Calculations on F5Fe2O2 (Imma) with r2SCAN+U yield a volume of 12.9 Å³ per atom.
Calculations on NiRh2Ga3 (P4/mmm) with r2SCAN yield an elastic constant (C11) of 244 GPa, an elastic constant (C12) of 165 GPa, an elastic constant (C13) of 181 GPa, an elastic constant (C33) of 244 GPa, an elastic constant (C44) of 85.9 GPa and an elastic constant (C66) of 87.3 GPa.